We ran DFT-r2SCAN on Ni at the Σ7 (321)/[-111] symmetric tilt GB in bcc W (solute swapped for a W atom 3.0 Å from the plane of the boundary, one per 0.94 nm² of boundary area) (remark: this method missed its lab check) and found that its ΔE$_{seg}$ (bulk W substitutional reference, negative = exothermic segregation) is -0.33 eV.